PBEsol gives the (11-20) facet of rhombohedral CoCuAl₅ (R3m) (5.6 Å film) an electronic density of states near the Fermi level (within about 0.2 eV) of 0.588 states/eV per atom, a spin polarisation in the vicinity of the Fermi level of -14.77 % and a maximum atom-resolved spin moment of 1.119 μB.
PBEsol predicts that a film, in (10-10) orientation, of LaScPd₂Ga₂ (about 12 Å thick, with Al for the outermost Ga) has an electronic density of states near the Fermi level (within about 0.2 eV) of 0.773 states/eV per atom.
HSE06 gives the (010) facet of monoclinic Hf₂CuGe (P2₁/m) (5.6 Å film) an electronic density of states near the Fermi level (within about 0.2 eV) of 0.613 states/eV per atom.
LDA gives the (110) surface of VPd2Cu (P4/mmm) (7.7 Å film) an electronic density of states near the Fermi level (within about 0.2 eV) of 0.903 states/eV per atom.
LDA predicts that the (101) facet of tetragonal Mg₅Ni (P4/mmm) (9.0 Å film) (remark: doubtful) has an electronic density of states near the Fermi level (within about 0.2 eV) of 0.487 states/eV per atom.
HSE12 predicts that the (110) facet of tetragonal Pt₅NiCu₄ (P4/mmm) (7.7 Å film) has an electronic density of states near the Fermi level (within about 0.2 eV) of 0.233 states/eV per atom, a spin polarisation in the vicinity of the Fermi level of 6.84 % and a maximum atom-resolved spin moment of 1.581 μB.
HSE06 gives the (11-20) surface of TiVMo2N4 (P3m1) (4.2 Å film) an electronic density of states near the Fermi level (within about 0.2 eV) of 0.234 states/eV per atom.
HSE06 gives the (001) facet of monoclinic Sr₅Ga₂ (C2/c) (8.1 Å film) an electronic density of states near the Fermi level (within about 0.2 eV) of 0.847 states/eV per atom.
PBEsol gives the (100) facet of orthorhombic Co₃Pt₃Ni₂ (Immm) (7.3 Å film) an electronic density of states near the Fermi level (within about 0.2 eV) of 1.311 states/eV per atom, a spin polarisation in the vicinity of the Fermi level of -68.39 % and a maximum atom-resolved spin moment of 1.993 μB.
rVV10 predicts that monoclinic IrSnS₄ (C2/m) has an electronic density of states near the Fermi level (within about 0.2 eV) of 0.769 states/eV per atom, a G_H of 16.93 GPa, a Young's modulus (Voigt–Reuss–Hill average) of 45.47 GPa and an isotropic Poisson ratio (VRH) of 0.343.
r2SCAN+D3(BJ) predicts that NbMoSe2Te2 (Cm) has an electronic density of states near the Fermi level (within about 0.2 eV) of 0.623 states/eV per atom.
HSE12 predicts that the (11-20) facet of trigonal FeCo₅Pd₂ (P3m1) (6.4 Å film) (remark: doubtful: the cells may be in different spin or electronic states, so their differences needn't come from the stated change) has an electronic density of states near the Fermi level (within about 0.2 eV) of 0.146 states/eV per atom, a spin polarisation in the vicinity of the Fermi level of 20.51 % and a maximum atom-resolved spin moment of 3.413 μB.
HSE06 gives a film, in (11-20) orientation, of Mo₂C (about 10 Å thick, with Ti for the outermost Mo) an electronic density of states near the Fermi level (within about 0.2 eV) of 0.388 states/eV per atom, a spin polarisation in the vicinity of the Fermi level of 0.36 % and a maximum atom-resolved spin moment of 0.297 μB.
r2SCAN gives the (101) facet of tetragonal ZrNb₄Mn₅ (P4/mmm) (11.9 Å film) an electronic density of states near the Fermi level (within about 0.2 eV) of 0.496 states/eV per atom, a spin polarisation in the vicinity of the Fermi level of -10.05 % and a maximum atom-resolved spin moment of 3.887 μB.
LDA predicts that the (10-10) surface of Cu2Al (P-3m1) (3.6 Å film) has an electronic density of states near the Fermi level (within about 0.2 eV) of 0.561 states/eV per atom.
PBEsol gives Co2NiAg (P4mm) an electronic density of states near the Fermi level (within about 0.2 eV) of 0.994 states/eV per atom, an average band velocity magnitude at E_F of 2.980 10⁵ m/s, a spin polarisation in the vicinity of the Fermi level of -66.02 %, a G_H of 76.60 GPa, a Young's modulus (Voigt–Reuss–Hill average) of 202.1 GPa and a C11 of 314.2 GPa.
HSE06 predicts that Ag8Cu (R-3) has an electronic density of states near the Fermi level (within about 0.2 eV) of 0.242 states/eV per atom.
r2SCAN gives the (110) facet of orthorhombic Zr₂O (Pnnm) (11.4 Å film) an electronic density of states near the Fermi level (within about 0.2 eV) of 0.676 states/eV per atom.
MS1 gives rhombohedral Pd (R-3m) an electronic density of states near the Fermi level (within about 0.2 eV) of 2.017 states/eV per atom and an average band velocity magnitude at E_F of 2.693 10⁵ m/s.
BEEF-vdW predicts that monoclinic La₂Mo₂C₃ (C2/m) has an electronic density of states near the Fermi level (within about 0.2 eV) of 0.439 states/eV per atom.
HSE06 gives the (110) surface of La4YSe5 (I4/mmm) (6.0 Å film) an electronic density of states near the Fermi level (within about 0.2 eV) of 0.316 states/eV per atom.
SG4 gives the (11-20) facet of trigonal La₆Ag₂Zn (P-3m1) (10.9 Å film) an electronic density of states near the Fermi level (within about 0.2 eV) of 1.274 states/eV per atom.
PBEsol predicts that Sc2MnFeCGe2 (Cm) has an electronic density of states near the Fermi level (within about 0.2 eV) of 0.682 states/eV per atom, a spin polarisation in the vicinity of the Fermi level of -3.91 % and a maximum atom-resolved spin moment of 0.921 μB.
r2SCAN+D3(BJ)-ATM predicts that the (110) surface of Sc5As4Se (I4/m) (12.1 Å film) has an electronic density of states near the Fermi level (within about 0.2 eV) of 0.217 states/eV per atom.